Simulation summary

crystal  symmetry  system  method  result
trigonal NbS₃SeW  No. 156  ε_biax = -2% in the (0001) plane  PBE+D3(BJ)  volume per atom 18 Å^3/atom
monoclinic C₅Ge₂Si₄Sn₃  No. 8  external pressure of 3 GPa  r2SCAN  first-shell Si bond distance (max.) 1.981 Å; relative change in volume ΔV/V_0 -2.587 %